Simulation summary

compound & space group & method & min. optical phonon freq. at Γ (imag. as negative) [cm-1] \\
\hline
Fe-Ga-Al compound Fe$_3$GaAl$_2$ & P4/mmm, #123 & DFT (PBEsol) & 159.2 \\
Ga5N2As2Sb & R3m & PET-OMAD-S (machine-learned potential) & 35.85 \\